Computed values

When FeWO₄Cl (Pmmn) (spins up-up-down-down) is calculated with LDA+U, the net magnetic moment is 0.00 μB per atom.